## MnNi2Al in Fm-3m, (110) surface, 4.0 Å film
DFT-PBEsol results
DOS within ~0.2 eV of EF: 0.678 states/eV per atom
DOS spin polarization near EF: -8.36 %
largest atomic spin magnetic moment: 3.538 Bohr magnetons

## LiMnAs in P4/nmm, tin on the arsenic site, 25% Sn
DFT-PBEsol results
remark: not the ground state
DOS within ~0.4 eV of EF: 0.553 states/eV per atom
DOS spin polarization near EF: -16.78 %
net μ_spin per cell: 8.796 Bohr magnetons
largest atomic spin magnetic moment: 2.212 Bohr magnetons